Relaxed structures from a DFT study of the aqueous equilibrium [Fe(CN)2(H2O)4] + CN⁻ ⇌ [Fe(CN)3(H2O)3]⁻ + H2O; ligand, in any protonation state: cyanide

They can include metastable forms and fragments. Learned potentials proposed many of the starting structures.

A dissolved species with 12 outer waters (3 C, 1 Fe, 30 H, 3 N and 15 O atoms, charge -1, singlet), relaxed in B3LYP-D4 in a continuum of water:
52
pbc="F F F"
Fe 0.172 0.511 0.245
C -0.119 0.103 -1.581
N -0.321 -0.158 -2.709
C 2.041 0.587 -0.008
N 3.209 0.656 -0.139
C 0.247 -1.312 0.745
N 0.259 -2.419 1.144
O 0.375 1.075 2.248
O 0.025 2.56 -0.067
O -1.906 0.527 0.578
H 0.531 2.033 2.269
H -0.894 2.819 -0.305
H -2.346 -0.287 0.209
H 0.594 2.893 -0.808
H -2.087 0.476 1.55
H 1.15 0.655 2.732
O 4.137 2.605 -1.935
H 4.724 3.222 -1.472
H 3.939 1.897 -1.275
O -2.065 0.239 3.299
H -2.013 -0.745 3.299
H -1.137 0.537 3.188
O -2.678 2.845 -0.604
H -2.609 1.974 -0.143
H -3.161 3.42 0.008
O -1.311 -0.47 -5.28
H -0.576 -0.709 -5.865
H -0.901 -0.345 -4.384
O 1.833 -2.808 3.474
H 1.268 -2.791 2.666
H 1.244 -3.108 4.182
O 4.733 0.251 2.2
H 4.308 0.43 1.327
H 5.199 1.071 2.424
O 1.532 3.491 -2.129
H 1.53 4.46 -2.156
H 2.487 3.237 -2.074
O -1.748 -2.747 -2.34
H -1.165 -1.97 -2.455
H -2.269 -2.77 -3.177
O 2.343 -0.074 3.594
H 2.181 -1.047 3.594
H 3.213 0.042 3.145
O -1.863 -2.547 3.118
H -2.664 -2.933 2.734
H -1.187 -2.607 2.407
O -2.997 -2.583 -4.818
H -3.9 -2.234 -4.781
H -2.431 -1.807 -5.061
O -3.168 -1.699 -0.271
H -2.68 -2.136 -1.018
H -3.082 -2.31 0.477

A dissolved species with 12 outer waters (3 C, 1 Fe, 30 H, 3 N and 15 O atoms, charge -1, singlet), relaxed in B3LYP-D4 in a continuum of water:
52
pbc="F F F"
Fe 0.149 0.889 -0.249
C -0.413 0.386 -1.991
N -0.795 0.047 -3.05
C 1.969 0.849 -0.747
N 3.112 0.842 -1.028
C 0.205 -0.909 0.306
N 0.216 -2.029 0.672
O 0.654 1.556 1.671
O 0.055 2.923 -0.657
O -1.868 1.038 0.336
H 0.918 2.486 1.586
H -0.87 3.21 -0.828
H -2.409 0.237 0.084
H 0.573 3.207 -1.453
H -1.946 1.104 1.318
H 1.436 1.08 2.09
O -2.434 -2.19 -2.641
H -1.89 -1.423 -2.948
H -2.995 -2.441 -3.39
O -1.669 1.211 3.066
H -1.998 2.033 3.46
H -0.749 1.412 2.775
O -2.512 -5.262 0.38
H -3.348 -5.394 -0.091
H -1.898 -4.865 -0.291
O 1.418 3.75 -2.86
H 2.363 3.459 -2.89
H 1.451 4.718 -2.888
O 1.883 -2.39 2.947
H 1.263 -2.373 2.182
H 1.328 -2.597 3.714
O 3.988 2.743 -2.897
H 4.645 3.323 -2.482
H 3.808 2.041 -2.225
O -0.768 -3.964 -1.282
H -1.344 -3.377 -1.824
H -0.365 -3.357 -0.624
O -2.674 3.292 -0.95
H -2.584 2.456 -0.43
H -3.071 3.93 -0.337
O -2.398 -2.815 1.728
H -2.52 -3.712 1.34
H -1.474 -2.585 1.498
O 4.853 0.317 1.135
H 4.347 0.524 0.314
H 5.432 1.083 1.272
O 2.65 0.282 2.836
H 2.401 -0.67 2.917
H 3.459 0.291 2.272
O -3.379 -1.104 -0.23
H -3.095 -1.745 0.465
H -3.111 -1.516 -1.082
